1. H loss from adsorbed Mo(NH)(PF3) to give MoN(PF3)* and H* on β-Mo2N(001) with Mo/N termination: rev-vdW-DF2 Q_ads^TS (Bader, net) -1.24 e, E_ZPE(TS) − E_ZPE(IS) -0.19 eV